{"compound": "lanthanum gadolinium oxide La₅Gd₃O₁₂", "space_group": "P1, No. 1", "system": "(001) surface plane, La₃GdO₆-terminated, with LaO₂ and La₂O beneath, from the bulk band edges", "method": "hybrid DFT (HSE06)", "ionization potential [eV]": 5.25}
{"compound": "beta-ZnP2", "space_group": "P21/c", "system": "(100) surface, ending in Zn over P, from the bulk band edges", "method": "hybrid DFT (HSE06)", "ionization potential [eV]": 4.74}
{"compound": "strontium molybdenum oxide Sr₃MoO₆", "space_group": "P2₁/c, No. 14", "system": "(001) surface plane, O-terminated, with 2 Sr beneath, from the bulk band edges", "method": "hybrid DFT (HSE06)", "ionization potential [eV]": 5.41}
{"compound": "orthorhombic chromium vanadate(112)", "system": "terminated by a half layer of O, with a half layer of O and O beneath, from the bulk band edges", "method": "r²SCAN+U", "ionization potential [eV]": 7.97}
{"compound": "silver zinc aluminum selenide AgZn₂AlSe₄", "space_group": "I4̄2m, No. 121", "system": "(001) surface plane, terminated by a half layer of Zn, with 2 Se beneath, from the bulk band edges", "method": "DFT (r2SCAN)", "ionization potential [eV]": 5.67}
{"compound": "C₁₅H₁₀AgN₅O₄(001)", "space_group": "P2₁, No. 4", "system": "terminated by H (out of CH), with H, C, C (out of CH) and H beneath, from the bulk band edges", "method": "hybrid DFT (HSE06)", "ionization potential [eV]": 5.40}
{"compound": "double perovskite GdO₆RuSr₂(001)", "system": "O-terminated, with 2 Sr beneath, from the bulk band edges", "method": "DFT (r2SCAN)", "ionization potential [eV]": 3.62}
{"compound": "Ba3(AsO4)2", "space_group": "R-3m", "system": "(0001) surface, ending in Ba over 3 O, from the bulk band edges", "method": "hybrid DFT (HSE06)", "ionization potential [eV]": 5.67}
{"compound": "barium yttrium indium telluride Ba₂YInTe₅", "space_group": "Cmc2₁, No. 36", "system": "(010) surface plane, Te-terminated, with Te beneath, from the bulk band edges", "method": "r²SCAN+rVV10", "ionization potential [eV]": 5.59}
{"compound": "orthorhombic dicalcium germanide(001)", "system": "Ca-terminated, with Ge beneath, from the bulk band edges", "method": "DFT (r2SCAN)", "ionization potential [eV]": 2.61}
{"compound": "calcium nickel tungsten oxide Ca₂NiWO₆", "space_group": "P2₁/c, No. 14", "system": "(001) surface plane, terminated by a half layer of Ca₂O₂, with 2 O beneath, from the bulk band edges", "method": "r²SCAN+U", "ionization potential [eV]": 4.43}
{"compound": "Bi2TeO6", "space_group": "Cmce", "system": "(131) surface, ending in 2 O over 3 O, from the bulk band edges", "method": "hybrid DFT (HSE06)", "ionization potential [eV]": 7.47}
{"compound": "strontium scandium sulfide SrSc₂S₄", "space_group": "Pnma, No. 62", "system": "(101) surface plane, S-terminated, with ScS, S and S beneath, from the bulk band edges", "method": "hybrid DFT (HSE06)", "ionization potential [eV]": 6.82}
{"compound": "ferroselite (iron diselenide)", "system": "(100) surface plane, Se-terminated, with Fe beneath, from the bulk band edges", "method": "DFT (r2SCAN)", "ionization potential [eV]": 5.47}
{"compound": "C₆Cs₂N₉Na(213̄0)", "space_group": "P6₃/m, No. 176", "system": "terminated by a half layer of N, with C, CN (out of CN₂), N, NaN₀.₅ (out of NaN), N, C, CN (out of CN₂), Cs, 1.5 N (out of 2 N) and C beneath, from the bulk band edges", "method": "hybrid DFT (HSE06)", "ionization potential [eV]": 7.12}
{"compound": "AgGaSeTe(110)", "space_group": "I2₁2₁2₁, No. 24", "system": "Se-terminated, with AgGa beneath, from the bulk band edges", "method": "r²SCAN+rVV10", "ionization potential [eV]": 5.50}